Computed values

| Compound | Space group | Case | Theory | Remark | Result |
|---|---|---|---|---|---|
| 1T-CoSe₂ | - | ultrathin sheet, 2 ML | TM | - | density of states within about 0.2 eV of the Fermi level 0.655 states/eV per atom |
| Au-Cu-Sn-Bi compound AuCu₃Sn₂Bi₂ | P3m1 | - | HSE06 hybrid DFT | - | density of states within about 0.2 eV of the Fermi level 0.358 states/eV per atom |
| SnGeTe3 | Ima2 | (010) surface, 18.9 Å film | MS-PBEl | doubtful | density of states within about 0.2 eV of the Fermi level 0.198 states/eV per atom |
| β-Mn-type Al₂Mo₃C (001) | - | slab thickness = 3.4 Å | HSE06 hybrid DFT | - | density of states within about 0.2 eV of the Fermi level 0.543 states/eV per atom |
| Zr-Cu-Ga compound ZrCuGa | F4̄3m | (110)-oriented surface, slab thickness = 6.3 Å | r2SCAN meta-GGA | - | density of states within about 0.2 eV of the Fermi level 0.760 states/eV per atom |
| hafnium niobium cobalt silicide HfNbCoSi₂ | C2/m | (010)-oriented surface, slab thickness = 7.6 Å | DFT (PBEsol) | - | density of states within about 0.2 eV of the Fermi level 0.808 states/eV per atom |
| Mn-Rh-Pd compound Mn₆Rh₅Pd | Cmmm | (010)-oriented surface, slab thickness = 19.1 Å | HSE06 hybrid DFT | - | density of states within about 0.2 eV of the Fermi level 0.436 states/eV per atom; spin polarisation near the Fermi level 16.96 %; largest spin moment on one atom 4.424 μB |
| MgLaAu2Zn2 | P-3m1 | (11-20) surface, 4.5 Å film | AM05 | - | density of states within about 0.2 eV of the Fermi level 0.718 states/eV per atom |
| Cu₂PS₄ | I4̄2m | - | PBEsol+D3(BJ) | - | density of states within about 0.2 eV of the Fermi level 0.935 states/eV per atom |
| Ca-Pt-Ga compound CaPt₂Ga₂ | P4/nmm | (100)-oriented surface, slab thickness = 6.1 Å | vdW-DF3-opt2 | - | density of states within about 0.2 eV of the Fermi level 0.308 states/eV per atom |
| strontium iridium arsenide SrIr₂As₂ | I4/mmm | (100)-oriented surface, slab thickness = 8.1 Å | DFT (PBEsol) | - | density of states within about 0.2 eV of the Fermi level 0.337 states/eV per atom |
| Ti2RhSi2 | C2/m | - | DFT-LDA | - | density of states within about 0.2 eV of the Fermi level 0.699 states/eV per atom |